DFT results

At the HSE06-D3(BJ)//r2SCAN+rVV10 level, the ligand transfer F* + Al(CH3)2(OCH3) → OCH3* + AlF(CH3)2, which hands OCH3 to a top Zr atom (originally bonded to 6 F) on β-ZrF4(100) (1.54 nm² cell) (remark: r2SCAN+rVV10 missed its lab check on barriers; a higher saddle may lie on the way; a lower path may exist; a more strongly bound state lies off this path) shows an overall barrier (largest rise from any state to a later one, desorption included) of 1.76 eV.

According to HSE06-D3(BJ)//r2SCAN+rVV10, the ligand transfer F* + SiHCl(CH3)2 → Cl* + SiHF(CH3)2, which hands Cl to a top Li atom (originally bonded to 5 F) on (100)-oriented LiF surface (1.18 nm² surface cell) (remark: r2SCAN+rVV10 missed its lab check on barriers; the product has a lower form; the saddle covers only part of the step) has an overall barrier (largest rise from any state to a later one, desorption included) of 2.05 eV.

At the ωB97M-V//r2SCAN+rVV10 level, the ligand transfer F* + BBr3 → Br* + BFBr2, which hands Br to a top Ga atom (originally bonded to 5 F) on 5-fold site on the GaF3(01-12) surface (2.01 nm² surface cell) (remark: r2SCAN+rVV10 missed its lab check on barriers; a lower path may exist; a more strongly bound state lies off this path; the saddle may be that of another motion) shows an overall barrier (largest rise from any state to a later one, desorption included) of 0.36 eV.

At the rev-vdW-DF2//r2SCAN+rVV10 level, the ligand transfer F* + BCl3 → Cl* + BFCl2, which hands Cl to the added Hf atom (originally bonded to 6 F) on HfF4(100) slab with one more HfF4 unit (1.52 nm² surface cell) (remark: r2SCAN+rVV10 missed its lab check on barriers; a higher saddle may lie on the way; a more strongly bound state lies off this path) shows an overall barrier (largest rise from any state to a later one, desorption included) of 0.37 eV.

At the r2SCAN+rVV10 level, the reaction O-H* + Hf(NEtMe)4 → O-Hf(NEtMe)3* + HNEtMe (first ligand exchange) on bixbyite In2O3(111) with a bridging hydroxyl coverage of 3.4 OH/nm² (1.78 nm² surface cell) (remark: this method missed its lab check on barriers; a barrierless path may exist; the path ends above the lowest product, and the step's own rise may be far lower) shows an overall barrier (largest rise from any state to a later one, desorption included) of 1.17 eV.

At the BEEF-vdW on rescaled rev-vdW-DF2 geometries level, outward hopping of atomic N at the Rh(100) facet (most weakly bound atom of a 10.4 atoms/nm² N adlayer (6 per cell), the rest remaining adsorbed, from its most stable site at a depth of 2.15–4.3 Å to its most stable subsurface site within 2.15 Å of the surface) (remark: not checked against measurements; a whole plane shifted sideways, so it may depend on the slab's size) shows an overall barrier (without zero-point energy) of 0.68 eV.

At the RPBE on rescaled rev-vdW-DF2 geometries level, migration of the N atom deeper into Al3Ta at its Al-terminated (110) surface (1.4 N nm⁻², initial state: lowest-energy site ≤ 2.15 Å deep, final state: lowest-energy site 2.15–5 Å deep) (remark: not checked against measurements) shows an overall barrier (without zero-point energy) of 1.22 eV.

At the HSE06-D3(BJ)//r2SCAN+rVV10 with a ωB97M-V cluster correction level, the reaction N-H* + TiCp(NMe2)3 → N-Ti(C5H5)(NMe2)2* + HNMe2 (first ligand exchange) on β-Si3N4(0001) surface with 6.0 NH2/nm² and 6.0 NH/nm² (1.50 nm² supercell) (remark: r2SCAN+rVV10 missed its lab check on barriers; includes a rearrangement after desorption) shows an overall barrier (largest rise from any state to a later one, desorption included) of 1.60 eV.

At the BEEF-vdW on rescaled rev-vdW-DF2 geometries level, N diffusion toward the bulk at the tetragonal WSi2(112) surface with Si termination (θ_N = 4.8 nm⁻² (4 atoms/cell), least-bound adatom, IS: lowest on-surface minimum, FS: lowest subsurface minimum at depth ≤ 2.15 Å, rest of the adlayer still adsorbed) (remark: not checked against measurements; the saddle leads to a state with a displaced host atom) shows an overall barrier (without zero-point energy) of 1.94 eV.

At the ωB97M-V//r2SCAN+rVV10 level, the etch step *Ti + *OH + HCl(g) → *Ti-Cl + H2O(g) (HCl turning OH into H2O; once the site has reacted with 1 HCl) on anatase TiO2(101) without adsorbates (1.16 nm² surface cell) (remark: not checked against measurements; a higher saddle may lie on the way; the barrier may be largely the molecule's release from another site) shows an overall barrier (largest rise from any state to a later one, desorption included) of 0.73 eV.

According to BEEF-vdW on rescaled rev-vdW-DF2 geometries, outward hopping of atomic N at the Ru(10-11) facet (N coverage 10.6 atoms/nm² (7 per cell), most weakly bound atom moving from its most stable subsurface site (depth ≤ 2.15 Å) to its most stable surface site, the rest staying adsorbed) (remark: not checked against measurements; the highest saddle may be that of a move along the surface) has an overall barrier (without zero-point energy) of 1.21 eV.

According to rev-vdW-DF2//r2SCAN+rVV10, the etch step (*Ge)(*GeH)2Ge• + Cl2(g) → (*Ge)(*GeH)2GeCl + Cl(g) (the dangling bond taking Cl from Cl2) on slab of Ge(110) whose top-layer atoms are each capped with one H (1.36 nm² surface cell) (remark: r2SCAN+rVV10 missed its lab check on barriers; no saddle was found; other bonds change too; semilocal DFT tends to lower or remove radicals' barriers; the barrier from the intact adsorbed state is unknown) has an overall barrier (largest rise from any state to a later one, desorption included) of 1.69 eV.

At the rev-vdW-DF2 level, B penetration into RhAl(110) (Al/Rh termination) (1.3 B nm⁻², initial state: lowest-energy site ≤ 2.15 Å deep, final state: lowest-energy site 2.15–4.3 Å deep) (remark: not checked against measurements) shows an overall barrier (without zero-point energy) of 2.34 eV, a zero-point correction to the barrier of -0.01 eV and a rate prefactor (300 °C) of 6.7e+12 s⁻¹.

According to HSE06-D3(BJ)//r2SCAN+rVV10, the ligand transfer F* + AlCl(CH3)2 → CH3* + AlFCl(CH3), which hands CH3 to a top Zn atom (originally bonded to 5 F; already with 1 CH3 in place of as many F) on (110)-oriented ZnF2 surface (1.65 nm² surface cell) (remark: r2SCAN+rVV10 missed its lab check on barriers; a higher saddle may lie on the way; a lower path may exist; other bonds change too; the barrier may be largely the molecule's release from another site; the ligand ends on another atom) has an overall barrier (largest rise from any state to a later one, desorption included) of 2.38 eV.

At the r2SCAN+rVV10 on rescaled rev-vdW-DF2 geometries level, N migration toward the surface in the Mo/Si-terminated tetragonal MoSi2(110) slab (most weakly bound atom of a 5.6 atoms/nm² N adlayer (3 per cell), the rest remaining adsorbed, from its most stable site at a depth of 2.15–4.3 Å to its most stable subsurface site within 2.15 Å of the surface) (remark: not checked against measurements) shows an overall barrier (without zero-point energy) of 0.55 eV.

According to r2SCAN+rVV10 on rescaled rev-vdW-DF2 geometries, outward migration of oxygen at the Al/Ru-terminated (110) surface of RuAl (1.3 oxygen atoms per square nanometer, reaching the best surface site from the best buried site no deeper than 2.15 Å) (remark: not checked against measurements; the slab may have a lower magnetic state) has an overall barrier (without zero-point energy) of 0.03 eV.

According to rev-vdW-DF2//r2SCAN+rVV10, the etch step (*O)2SiF2 + HF(g) + NH3(g) → (*O)SiF3 + *OH + NH3(g) (HF breaking the Si-O back bond, with NH3 as the proton's relay; once the site has reacted with 2 HF) on bare α-quartz SiO2(0001), closed by siloxane bridges (1.44 nm² cell) (remark: r2SCAN+rVV10 missed its lab check on barriers; a barrierless path may exist; a better way to the gas may need less; a higher saddle may lie on the way; the saddle covers only a later part of the step) has an overall barrier (largest rise from any state to a later one, desorption included) of 1.03 eV.

At the RPBE on rescaled rev-vdW-DF2 geometries level, diffusion of subsurface H toward the Si-terminated PtSi(011) surface (axes b < a < c, the most weakly bound atom of an adsorbed layer of 10.1 H atoms/nm² (8 per cell), with the others left on the surface, from its most stable site 2.37 to 4.73 Å deep to that up to 2.37 Å deep) (remark: not checked against measurements) shows an overall barrier (without zero-point energy) of 0.25 eV.

According to HSE06-D3(BJ)//r2SCAN+rVV10, the etch step (*Si)(*SiH)2SiH + F2(g) → (*Si)(*SiH)2SiF + HF(g) (F2 replacing H) on slab of Si(110) whose top-layer atoms are each capped with one H (1.25 nm² surface cell) (remark: r2SCAN+rVV10 missed its lab check on barriers; a lower path may exist; for an etchant aimed at that atom, though a free one may go elsewhere; no saddle was found; the molecule's second half may instead land elsewhere or escape) has an overall barrier (largest rise from any state to a later one, desorption included) of 0.10 eV.

According to RPBE on rescaled rev-vdW-DF2 geometries, outward diffusion of H at the N-terminated ε-TaN(10-11) surface (the most weakly bound atom of an adsorbed layer of 9.5 H atoms/nm² (8 per cell), with the others left on the surface, from its most stable site 2.15 to 4.3 Å deep to that up to 2.15 Å deep) (remark: not checked against measurements) has an overall barrier (without zero-point energy) of 2.05 eV.

At the rev-vdW-DF2 level, inward diffusion of S at the Si-terminated C49-TiSi2(021) surface (axes a < c < b, 1.2 S atoms/nm², from its most stable site up to 2.37 Å deep to that 2.37 to 4.73 Å deep) (remark: not checked against measurements; the real surface would probably be partly covered by its own adatoms; a host atom moved far off its site; metastable, as a structure with a displaced host atom lies over 1 eV lower) shows an overall barrier (without zero-point energy) of 2.84 eV, a zero-point correction to the barrier of 0 eV and a rate prefactor (300 °C) of 4e+12 s⁻¹.

According to BEEF-vdW on rescaled rev-vdW-DF2 geometries, migration of the P atom deeper into Al3Ti at its Al-terminated (110) surface (1.4 phosphorus atoms nm⁻², surface to subsurface (depth ≤ 2.15 Å), most stable site in each region) (remark: not checked against measurements; the saddle leads to a state with a displaced host atom) has an overall barrier (without zero-point energy) of 2.02 eV.

At the rev-vdW-DF2//r2SCAN+rVV10 level, the ligand transfer F* + AlCl(CH3)2 → CH3* + AlFCl(CH3), which hands CH3 to a top Al atom (originally bonded to 5 F) on α-AlF3(01-12) at its fivefold site (1.92 nm² cell) (remark: r2SCAN+rVV10 missed its lab check on barriers; a higher saddle may lie on the way; a lower path may exist; a more strongly bound state lies off this path; the saddle may be that of another motion) shows an overall barrier (largest rise from any state to a later one, desorption included) of 2.69 eV.

According to RPBE on rescaled rev-vdW-DF2 geometries, diffusion of subsurface B toward the Si-terminated NiSi2(111) surface (2.0 boron atoms per square nanometer, reaching the best surface site from the best buried site no deeper than 2.58 Å) (remark: not checked against measurements; a host atom moved far off its site; metastable, as a structure with a displaced host atom lies lower; a lower route may have been missed; a lower minimum on the inner side makes the barrier from there higher; the saddle leads to a state with a displaced host atom) has an overall barrier (without zero-point energy) of 0.31 eV.

According to rev-vdW-DF2//r2SCAN+rVV10, the reaction O-H* + Zn(acac)2 → O-Zn(acac)* + Hacac (first ligand exchange) on OH-covered wurtzite ZnO(0001) with 5.6 bridging OH groups per nm² (1.08 nm² surface cell) (remark: r2SCAN+rVV10 missed its lab check on barriers; the polar slab has an unscreened field) has an overall barrier (largest rise from any state to a later one, desorption included) of 1.57 eV.

According to ωB97M-V//r2SCAN+rVV10, the reaction O-H* + Ti(OiPr)4 → O-Ti(OiPr)3* + iPrOH (first ligand exchange) on hydroxylated β-Ga2O3(010), with 5.8 terminal OH and 5.8 bridging OH per nm² (1.37 nm² cell) (remark: r2SCAN+rVV10 missed its lab check on barriers; the path ends above the lowest product, and the step's own rise may be far lower) has an overall barrier (largest rise from any state to a later one, desorption included) of 1.48 eV.

At the RPBE//r2SCAN+rVV10 level, the ligand transfer Cl* + HI → I* + HCl, which hands I to a top Hf atom (originally bonded to 4 O and 3 Cl) on Cl-terminated m-HfO2(-111) (9.2 Cl nm⁻²) (1.31 nm² surface cell) (remark: r2SCAN+rVV10 missed its lab check on barriers; a lower path may exist; includes the strain of a crowded layer; the product has a lower form; the saddle may be that of another motion) shows an overall barrier (largest rise from any state to a later one, desorption included) of 1.73 eV.

According to HSE06-D3(BJ)//r2SCAN+rVV10, the ligand transfer F* + SiHCl(CH3)2 → Cl* + SiHF(CH3)2, which hands Cl to a top Hf atom (originally bonded to 6 F) on amorphous HfOF2 (1.39 nm² cell) (remark: r2SCAN+rVV10 missed its lab check on barriers; a higher saddle may lie on the way; a more strongly bound state lies off this path; one site of one small amorphous model; the barrier may be largely the molecule's release from another site) has an overall barrier (largest rise from any state to a later one, desorption included) of 1.06 eV.

At the HSE06-D3(BJ)//r2SCAN+rVV10 level, the etch step *Ga + *OH + HCl(g) + H2O(g) → *Ga-Cl + H2O(g) + H2O(g) (HCl turning OH into H2O, with H2O as the proton's relay) on GaAs(110), with one OH on each top Ga and one H on each top As (1.35 nm² cell) (remark: not checked against measurements; a better way to the gas may need less; a higher saddle may lie on the way; a lower path may exist; the saddle covers only a later part of the step; the saddle may be that of another motion; the surface is metastable, as it has a lower form) shows an overall barrier (largest rise from any state to a later one, desorption included) of 1.34 eV.

According to BEEF-vdW on rescaled rev-vdW-DF2 geometries, outward migration of oxygen at the Ni/Si-terminated (010) surface of NiSi (axes b < a < c, 1.7 O atoms/nm², from its most stable site up to 2.15 Å deep to that on the surface) (remark: not checked against measurements; a whole plane shifted sideways, so it may depend on the slab's size; a lower route may have been missed) has an overall barrier (without zero-point energy) of 0.62 eV.

According to r2SCAN+rVV10 on rescaled rev-vdW-DF2 geometries, outward migration of oxygen at the Si/Ti-terminated (210) surface of TiSi (axes b < c < a, the most weakly bound atom of an adsorbed layer of 10.3 O atoms/nm² (10 per cell), with the others left on the surface, from its most stable site up to 2.15 Å deep to that on the surface) (remark: not checked against measurements) has an overall barrier (without zero-point energy) of 1.13 eV.

According to BEEF-vdW on rescaled rev-vdW-DF2 geometries, O diffusion into the Pt(111) surface (θ_O = 4.2 nm⁻² (2 atoms/cell), least-bound adatom, IS: lowest on-surface minimum, FS: lowest subsurface minimum at depth ≤ 2.15 Å, rest of the adlayer still adsorbed) (remark: not checked against measurements) has an overall barrier (without zero-point energy) of 1.32 eV.